DFT results

Formula & System & Functional & Remark & Defect transition energy (+3/+2) measured upward from the top of the β-Ga$_2$O$_3$ valence band [eV] \\
\hline
V_O–N complex near the a-SiO$_2$/β-Ga$_2$O$_3$($\bar{2}$01) interface & 1.0 Å into β-Ga$_2$O$_3$ from interface 1 & HISS & one site in one model; a metastable level in HSE06; the defect moves or rebonds away from this site; includes a wider rearrangement of the stack; the same calculation in HSE06 missed its lab check & 2.85 \\